Calculated properties

[GGA-PBEsol] In2GaAlSb4 [Pm], neutral aluminum vacancy defect (site 2 of 2), 32-atom cell, from the pure elements (remark: doubtful): E_form = 2.05 eV
[GGA-PBEsol] Hf2ZrC2N [P-3m1]: mean atomic volume = 12.2 Å^3/atom
[GGA-PBEsol] ZnSe [R3m], (11-20) surface, 9.9 Å film: theoretical band gap = 1.94 eV; vs observed: bulk ZnSe (phase not stated): band gap = 2.8 eV (77 K)
[optB86b-vdW] Pt2Se3Te [P2/m], neutral Se vacancy (site 3 of 3), 24-atom cell: average DOS within approximately ±0.4 eV of the Fermi level = 0.342 states/eV per atom
[rVV10] InGeS3 [C2/m], isolated sheet, 1 layer: formation energy = -0.42 eV/atom
[GGA-PBEsol] Mg6SSe5 [C2/m]: bulk elastic modulus = 67 GPa
[HSE06] LiBaSr3B3N6 [R-3m] (remark: doubtful: the cell and its end members may not have kept one structure): LiSr4B3N6–LiBa4B3N6 mixing energy (Im-3m endmembers as reference) = -1.686 meV per atom
[r²SCAN] Ga2Al2P3As [P1], neutral P-on-As antisite (next to 2 Al and 2 Ga), 32-atom cell: theoretical widest gap in the density of states around E_F = 1.737 eV, theoretical ε(lowest unoccupied) − ε(highest occupied) = 1.737 eV
[r²SCAN] CsTlF2 [C2/m], (001) surface, 10.8 Å film: theoretical band gap = 3.88 eV
[OFR2] SrMg2YAu4 [R-3m], neutral magnesium vacancy defect, 32-atom cell: average DOS within approximately ±0.4 eV of the Fermi level = 0.511 states/eV per atom
[r²SCAN-L] YScGa [Pnma] (remark: doubtful: it includes the strain energy of another functional's geometry): formation energy = -0.51 eV/atom
[HSE06] RuAl8, (100) thin film, about 13 Å thick ({110} on the underlying cubic axes), with Ga for the outermost Al: WF = 4.13 eV
[WC] LaLu5N6 [C2/m]: average DOS within approximately ±0.4 eV of the Fermi level = 0.074 states/eV per atom
[GGA-PBEsol] FrNaS [Cmcm]: harmonic average of the effective mass of holes over crystal directions = 1.109 mₑ
[r²SCAN] CoAgCu5 [P1], palladium at the copper position (next to 1 Ag, 1 Co and 10 Cu), 1 in 20: lattice constant a = 3.657 Å, cell parameter along the b axis = 4.534 Å, c = 5.830 Å, average distance from the dopant site to its 12 nearest neighbors = 2.616 Å, lattice volume change on a per-atom basis = 1.121 %
[GGA-PBEsol] MoPt2Si3 [Pmc21]: formation energy = -0.68 eV/atom
[rev-vdW-DF2] TaNbMoWSe8 [Pm]: average DOS within approximately ±0.4 eV of the Fermi level = 0.406 states/eV per atom, Nb2MoWSe8–Ta2MoWSe8 mixing energy (Pm endmembers as reference) = -0.671 meV per atom
[HISS] Co3Se4O10Cl2 [C2/m], indium at the cobalt position (site 1 of 2), 1 in 6: theoretical ε(lowest unoccupied) − ε(highest occupied) = 1.001 eV, total spin magnetic moment of the cell = 14 μ_B, maximum atom-resolved spin moment = 2.707 μ_B
[MACE-MPA-0 (machine-learned potential)] LaRhCuZn [R3m]: bulk elastic modulus = 67 GPa
[MGGAC] Mn2NiAl3 [P4/mmm], (101) surface plane, 8.0 Å film: magnetization M = 1.14 μ_B/atom
[HSE06] Ta4Ir4Al7Pb [I4/mmm], middle pair: average DOS within approximately ±0.4 eV of the Fermi level = 0.254 states/eV per atom
[BEEF-vdW] K5CuBi2 [R-3m]: mean atomic volume = 40.5 Å^3/atom
[WC] Ti2Pd2Sn [R-3m], (0001) surface plane, 4.7 Å film (remark: doubtful: it includes the strain energy of another functional's geometry): surface formation energy = 1.72 J m-2
[HSEsol] Y3GaSe2 [Immm], (010) surface plane, 14.4 Å film: average DOS within approximately ±0.2 eV of the Fermi level = 0.197 states/eV per atom
[GFN1-xTB (tight binding)] NbWS3Se, neutral Se-on-S antisite (site 2 of 3) in a sheet, 36-atom cell: average DOS within approximately ±0.4 eV of the Fermi level = 0.597 states/eV per atom
[LDA] ordered In0.5Ga0.5S [Cm], isolated sheet, 3 layers (remark: doubtful): IP = 5.59 eV
[HISS] PtAg3 [R-3m]: theoretical band gap = 0.00 eV
[GGA-PBEsol] HPN2 [P212121], neutral N vacancy (3-fold site), 32-atom cell, from the pure elements: E_form = 3.21 eV
[r²SCAN+SOC] ZrCu2Si2 [I4/mmm], (100) surface plane, 5.6 Å film: WF = 4.55 eV
[HISS] V2Te3 [R-3] (remark: not the ground state): magnetization M = 0.85 μ_B/atom
[GGA-PBEsol] silver aluminum sulfide [P3m1]: median energy of optical excitations = 5.360 eV
[r²SCAN] CuTeSe [P213], (001) surface, 6.3 Å film: average DOS within approximately ±0.2 eV of the Fermi level = 0.796 states/eV per atom